According to PET-MAD-S 1.6 (machine-learned potential), double perovskite MgLa2TiO6 (biaxially strained by +1.5% in the (001) plane) has a total energy per atom referenced to zero strain of 4.578 meV per atom and a mean biaxial stress (tension positive) of 3.990 GPa. At the GGA-PBEsol level, hexagonal-diamond Ge ((0001)-plane biaxial strain: +1.5%, cell clamped out of plane) shows a total energy per atom referenced to zero strain of 5.120 meV per atom and a mean biaxial stress (tension positive) of 2.354 GPa. At the GGA-PBEsol level, Mg2Zn3O5 (I-4m2, #119) (-1.5% uniaxial strain parallel to [001]) shows a total energy per atom referenced to zero strain of 0.455 meV per atom and a uniaxial stress (+ tensile, − compressive) of -0.743 GPa. According to r²SCAN, Al2NP (R3m, #160) (+0.8% uniaxial strain parallel to [1-100]) has a total energy per atom referenced to zero strain of 0.497 meV per atom and a uniaxial stress (+ tensile, − compressive) of 1.360 GPa. According to MACE-MPA-0 (machine-learned potential), AlTaO4 (Pbcn, #60) (biaxially strained by +0.8% in the (010) plane) has a total energy per atom referenced to zero strain of 1.635 meV per atom and a mean biaxial stress (tension positive) of 3.133 GPa. According to CHGNet 0.3.0 (machine-learned potential), a 2D slab of WNbTe4 (in-plane strain: +2%, biaxial) has a total energy per atom referenced to zero strain of -9.177 meV per atom and an average in-plane stress (tensile positive) of -0.233 N/m. At the LDA level, Ge3Si5 (P3m1, #156) (biaxially strained by -1% in the (0001) plane) shows a total energy per atom referenced to zero strain of 2.877 meV per atom and a mean biaxial stress (tension positive) of -2.307 GPa. At the MACE-MPA-0 (machine-learned potential) level, W3MoSi8 (P2/m) (-2.4% biaxial strain in the (010) plane) shows a total energy per atom referenced to zero strain of 36.01 meV per atom and a mean biaxial stress (tension positive) of -18.53 GPa.